α-cristobalite SiO2(101) with 4.9 single silanols per nm², band of the C-C stretch of CH3 bonded to C (mixed with the rock of CH3 bonded to C; the higher in wavenumber of 2 such; 2 modes per cell) at the reacting site after the step O-H* + Hf(OEt)4 → O-Hf(OEt)3* + EtOH, 1.6 nm² cell by PBEsol (remark: the product may have lower forms) -> average bond length for the stretching mode 1.514 Å
bare Ru(0001), band of the antisymmetric C-H stretch of CH3 bonded to N (2 modes per cell) at the reacting site after the step NMe2* → MeN=CH2* + H* (earlier: NMe2 is adsorbed alone), 1.0 nm² cell by r2SCAN+rVV10 (remark: the product may have lower forms) -> average bond length for the stretching mode 1.097 Å, longitudinal Cartesian force constant between the bonded atoms 28.6 eV/Å²
pristine Al(111), band of the Al-Cl stretch of Cl bonded to Al and Mo (mixed with the Mo-Cl stretch of Cl bonded to Mo; one mode per cell) at the reacting site after the step MoO2Cl2 → MoO2Cl* + Cl*, 1.1 nm² cell by PBEsol (remark: the product may have lower forms) -> average bond length for the stretching mode 2.234 Å
amorphous InGaZnO4 with 6.9 OH per nm², band of the Si-O stretch of O bonded to Ga and Si (one mode per cell) at the reacting site before the step O-SiH2(NEt2)* + H2O → O-SiH2(OH)* + HNEt2 (earlier: SiH2(NEt2)2 binds at O-H and loses NEt2 as HNEt2), 1.2 nm² cell by PBEsol (remark: one small patch, and a learned potential made the glass) -> average bond length for the stretching mode 1.633 Å
H-saturated Si(100)-2×1 (two H per dimer, one on each Si), band of the Si-H stretch of SiH bonded to three Si (4 modes per cell) at the reacting site before the step Si-H* + Hf(OMe)4 → Si-Hf(OMe)3* + MeOH, 1.2 nm² cell by rev-vdW-DF2 -> average bond length for the stretching mode 1.505 Å
pristine Cu(110), band of the Mo-O stretch of O bonded to Cu and Mo (one mode per cell) at the reacting site after the step MoO2Cl2 → MoO2Cl* + Cl*, 1.1 nm² cell by rev-vdW-DF2 (remark: the product may have lower forms) -> average bond length for the stretching mode 1.746 Å
β-Si3N4(0001) with 6.0 NH2 and 6.0 NH per nm², band of the Si-C stretch of CH2 bonded to C and Si (2 modes per cell) at the reacting site after the step N-H* + Si(nPr)Cl3 → N-Si(nPr)Cl2* + HCl, 1.5 nm² cell by r2SCAN+rVV10 (remark: the product may have lower forms) -> average bond length for the stretching mode 1.853 Å, longitudinal Cartesian force constant between the bonded atoms 15.2 eV/Å², share of the assigned vibration in the band 29 %
bare Au(111), band of the antisymmetric Si-C stretch of CH3 bonded to Si (mixed with the rock of CH3 bonded to Si; one mode per cell) at the reacting site after the step SiMe3(NMe2) → SiMe3* + NMe2*, 1.2 nm² cell by r2SCAN+rVV10 (remark: the real surface's full reconstruction is left out; the product may have lower forms) -> average bond length for the stretching mode 1.874 Å, longitudinal Cartesian force constant between the bonded atoms 13.9 eV/Å², share of the assigned vibration in the band 50 %
a-Al2O3 (7.2 OH/nm²), band of the O-H stretch of hydrogen-bonded OH bonded to two Al (the lower in wavenumber of 2 such; one mode per cell) at the reacting site before the step O-H* + HfCl4 → O-HfCl3* + HCl, 1.1 nm² cell by PBEsol (remark: one small patch, and a learned potential made the glass; other bonds also changed, which the equation doesn't show) -> average bond length for the stretching mode 1.004 Å
fluorinated rutile SnO2(110), with 4.7 terminal F and 4.7 bridging F per nm², band of the symmetric Sn-F stretch of F bonded to two Sn (6 modes per cell), 1.3 nm² cell by PBEsol -> average bond length for the stretching mode 2.095 Å
(-111) facet of monoclinic HfO2 hydroxylated to 2.3 terminal and 2.3 bridging OH sites per nm², band of the Mo-O stretch of O bonded to Hf and Mo (one mode per cell) at the reacting site after the step O-MoF5* + H2O → O-MoF4(OH)* + HF (earlier: MoF6 binds at O-H and loses F as HF), 1.3 nm² cell by PBEsol (remark: other bonds also changed, which the equation doesn't show; the product may have lower forms) -> average bond length for the stretching mode 1.726 Å
hydroxylated hexagonal La2O3(0001), with 10.0 OH per nm², band of the symmetric Si-C stretch of CH3 bonded to Si (one mode per cell) at the reacting site after the step O-H* + SiMe3(NMe2) → O-SiMe3* + HNMe2, 1.2 nm² cell by PBEsol (remark: one of several forms of this termination; the product may have lower forms) -> average bond length for the stretching mode 1.884 Å
clean Si0.5Ge0.5(001)(2×1), band of the symmetric B-H stretch of BH2 bonded to Si (one mode per cell) at the reacting site after the step BH3(g) → BH2* + H* (at the two atoms of one dimer (bare Si and bare Si)), 2.5 nm² cell by r2SCAN+rVV10 (remark: the product may have lower forms) -> average bond length for the stretching mode 1.194 Å, longitudinal Cartesian force constant between the bonded atoms 22.1 eV/Å²
H-saturated Ge(100)-2×1 (two H per dimer, one on each Ge), band of the Ge-N stretch of N bonded to two C and Ge (mixed with the motion of the slab's own bonds; the lower in wavenumber of 2 such; one mode per cell) at the reacting site after the step Ge-H* + Hf(NEtMe)4 → Ge-NEtMe* + HfH(NEtMe)3, 1.3 nm² cell by rev-vdW-DF2 (remark: the product may have lower forms) -> average bond length for the stretching mode 1.871 Å
Ir(111), with a quarter layer of O in fcc hollows (2×2), band of the Ir-H stretch of IrH bonded to 9 Ir (one mode per cell) at the reacting site after the step Pt(MeCp)Me3 → C9H15Pt* + H* (Pt(MeCp)Me3 dissociates at a C-H bond of the ring's methyl), 1.0 nm² cell by r2SCAN+rVV10 (remark: the product may have lower forms) -> average bond length for the stretching mode 1.592 Å, longitudinal Cartesian force constant between the bonded atoms 16.5 eV/Å²
AlN(10-10) with 1 ML NH2 atop surface Al and 1 ML H atop surface N (one per site), band of the symmetric N-H stretch of NH2 bonded to Hf (2 modes per cell) at the reacting site after the step N-H* + N-Hf(NH2)3* → (N)2Hf(NH2)2* + NH3 (earlier: HfCl4 binds at N-H and loses Cl as HCl, then NH3 replaces the grafted group's Cl with NH2, releasing HCl (three times)), 0.9 nm² cell by r2SCAN+rVV10 (remark: the product may have lower forms) -> average bond length for the stretching mode 1.014 Å, longitudinal Cartesian force constant between the bonded atoms 41.2 eV/Å²